Simulation summary

The band of the Mo-O stretch of O bonded to three Hf and Mo (mixed with the symmetric Mo-F stretch of F bonded to Hf and Mo; one mode per cell) at the reacting site after the step O-H* + MoF6 → O-MoF5* + HF on hydroxylated (-111)-oriented monoclinic HfO2 surface with 2.3 × 10¹⁴ terminal and 2.3 × 10¹⁴ bridging OH per cm² (1.3 nm² surface cell) was studied in r2SCAN+rVV10 (remark: such values missed their lab check in r2SCAN+rVV10; other bonds also changed, which the equation doesn't show; the product may have lower forms), where its harmonic frequency equals 556 1/cm and its ν̃_harm with H replaced by ²H equals 555 1/cm.

Within PBEsol at r2SCAN's lattice, a Si dopant on an In site in CuAu-I ordered GaInAs2 (In and Ga in alternate (001) planes (the real alloy is mostly random), charge +1, D2d symmetry, local vibrational mode: the 2nd highest of 2, 2-fold degenerate) is found to have a harmonic mode frequency ω (64-site supercell, Brillouin zone sampled at one point) of 345 1/cm.

Cl on S's site next to N on S's site in 2H-MoS2 (P63/mmc) (2H polytype, at the measured lattice, charge 0, C3v symmetry, local vibrational mode: the 2nd highest of 3) was studied in r²SCAN, where its harmonic vibrational frequency equals 567 1/cm and its ν̃_harm (¹⁴N → ¹⁵N at the defect's N) equals 551 1/cm.

Within r2SCAN+rVV10, the band of the bend of OH bonded to two Al (mixed with the Si-O stretch of O bonded to two Al and Si; the 2nd highest in wavenumber of 3 such; one mode per cell) at the reacting site before the step O-SiMe3* + Al2Me6 → O-Al2Me5* + SiMe4 (earlier: SiMe3(NMe2) binds at O-H and loses NMe2 as HNMe2) on hydroxylated α-Al2O3(0001), with 15.3 bridging OH per nm² (1.4 nm² cell) (remark: such values missed their lab check in r2SCAN+rVV10) is found to have a harmonic frequency of 905 1/cm.

Within HSE06 at r2SCAN's lattice, a Si dopant on a Ga site neighboring a Ca dopant on a Ga site in GaN (charge 0, C1 symmetry, local vibrational mode: the highest of 9, mainly a stretch of N-Si) is found to have a harmonic vibrational frequency of 882 1/cm.

Within r2SCAN+rVV10, the band of the umbrella of CH3 bonded to N (one mode per cell) at the reacting site after the step NMe2* → MeN=CH2* + H* (earlier: NMe2 is adsorbed alone) on bare Mo(110) (1.1 nm² cell) (remark: such values missed their lab check in r2SCAN+rVV10; the product may have lower forms) is found to have a harmonic frequency of 1417 1/cm.

The band of the bend of OH bonded to Ge (mixed with the antisymmetric N-C stretch of CH3 bonded to N; rock of CH3 bonded to N; one mode per cell) at the reacting site after the step O-H* + Hf(NMe2)4 → O-Hf(NMe2)3* + HNMe2 on OH/H-terminated Ge(100)-(2×1) (one of each per dimer, all OH on the same side of the dimer row) (1.3 nm² surface cell) was studied in GGA-PBEsol (remark: another conformer than in r2SCAN+rVV10; the product may have lower forms), where its harmonic frequency equals 1066 1/cm.

The band of the skeletal bend at N bonded to two C and two Ru (mixed with the rock of CH3 bonded to N; symmetric Ru-N stretch of N bonded to two C and two Ru; the highest in wavenumber of 3 such; one mode per cell) at the reacting site after the step Ti(NMe2)4 → Ti(NMe2)3* + NMe2* on Ru(0001) + 1/4 ML O (hcp hollows, 2×2) (1.0 nm² surface cell) was studied in r2SCAN+rVV10 (remark: such values missed their lab check in r2SCAN+rVV10; the product may have lower forms), where its harmonic frequency equals 526 1/cm and its ν̃_harm with H replaced by ²H equals 450 1/cm.

The band of the O-H stretch of hydrogen-bonded OH bonded to Si (one mode per cell) at the reacting site after the step O-H* + HfCp(NMe2)3 → O-Hf(NMe2)3* + CpH on hydroxylated (101) face of α-cristobalite SiO2 with 4.9 OH nm⁻² present as single silanols (1.6 nm² surface cell) was studied in rev-vdW-DF2 (remark: such values missed their lab check in r2SCAN+rVV10; the product may have lower forms), where its harmonic frequency equals 2393 1/cm.

Within r2SCAN+rVV10, the band of the wag of NH2 bonded to Si (mixed with the bend of NH bonded to two Si; one mode per cell) at the reacting site after the step Ru(chd)(CO)3 → Ru(chd)(CO)2* + CO (chd = 1,3-cyclohexadiene) on β-Si3N4(0001) surface terminated with 6.0 NH2 and 6.0 NH per nm² (1.5 nm² surface cell) (remark: such values missed their lab check in r2SCAN+rVV10; the product may have lower forms; less sure, as it couples to atoms that were held) is found to have a harmonic frequency of 710 1/cm.

Within RPBE at r2SCAN's lattice, a H interstitial defect neighboring a S dopant on a P site in InP (charge 0, C3v symmetry, local vibrational mode: the 2nd highest of 4 found about its light atoms, a bend or wag of H across its bond to In, 2-fold degenerate) (remark: the structure may be metastable in r2SCAN) is found to have a harmonic mode frequency ω (64-site supercell, Brillouin zone sampled at one point) of 705 1/cm.

The band of the Ge-H stretch of GeH bonded to Ge and two Si (one mode per cell) at the reacting site before the step Br* + H* → HBr(g) (at the two atoms of one dimer (Ge-Br and Ge-H)) on otherwise H-covered Si(001)-2×1 (2.4 nm² cell) was studied in r2SCAN+rVV10, where its harmonic frequency equals 2087 1/cm, its Morse estimate of the anharmonic vibrational wave number equals 2007 1/cm and its ν̃_harm with H replaced by ²H equals 1486 1/cm.

A H interstitial defect neighboring a Te dopant on an As site in AlAs (charge 0, C3v symmetry, local vibrational mode: the highest of 2, mainly a stretch of Al-H) was studied in HSE06 at r2SCAN's lattice, where its harmonic mode frequency ω (64-site supercell, Brillouin zone sampled at one point) equals 1536 1/cm.

Within PBEsol at r2SCAN's lattice, a Te vacancy neighboring a N dopant on a Te site in ZnTe (charge +1, Cs symmetry, local vibrational mode: the 2nd highest of 6 found about its light atoms) (remark: the structure may be metastable in r2SCAN; further local modes may be missing) is found to have a harmonic mode frequency ω (64-site supercell, Brillouin zone sampled at one point) of 504 1/cm.

An Y dopant on a La site neighboring an Al dopant on a La site in hexagonal La2O3 (charge 0, C1 but nearly Cs symmetry, local vibrational mode: the 3rd highest of 4) was studied in HSE06 at r2SCAN's lattice (remark: its lab check passed, but had no case like this), where its harmonic vibrational frequency equals 653 1/cm.

A P dopant on a Si site neighboring a N dopant on an O site in zircon-type HfSiO4 (charge 0, Cs symmetry, local vibrational mode: the 2nd highest of 2, in a phonon gap) was studied in r²SCAN (remark: its lab check passed, but had no case like this; may lie within the host's longitudinal optical band), where its harmonic vibrational frequency equals 708 1/cm and its ν̃_harm (¹⁴N → ¹⁵N at the defect's N) equals 702 1/cm.